Calculations on an In atom (bonded to 5 O; 3.92 Å from the defect) at an O vacancy (charge +2; the missing O was bonded to 2 Ga and 1 Zn; nearest metals Zn at 2.3 Å, Ga at 2.5 Å, Ga at 2.7 Å, In at 3.3 Å and Ga at 3.8 Å) in low-density amorphous InGaZnO4 (5.24 g/cm³) with HSE06 on r2SCAN geometries (remark: such values missed their lab check, which had only other elements; a learned potential made the glass; includes a lasting rearrangement of the glass) yield a quadrupole coupling C_Q of ¹¹⁵In of 287 MHz.